Task: estimate the r2SCAN meta-GGA result for interstitial N (N(i)) in PZT 50/50 (R3m) (remark: the guest may have taken a host atom's site).
Answer: distance from the N atom to its nearest neighbour, Ti (charge -3) 1.86 Å